Compound & Symmetry & Case & Functional & Remark & Net spin on the atom (in its Voronoi cell) [electrons] & Net s spin on the atom (in its PAW sphere) [electrons] & Net p spin on the atom (in its PAW sphere) [electrons] & Net d spin on the atom (in its PAW sphere) [electrons] \\
\hline
alpha-quartz SiO2 & P3221 & Cu on Si's site, charge +1, spin 2, about C2 symmetry, nucleus: Si with 4 O at 1.60 to 1.65 Å, 3.08 Å from the atom with the most spin, mean of 2 alike & HSE06 & a lower, rearranged state exists & 0.001 & -0.002 & -0.003 & 0.003 \\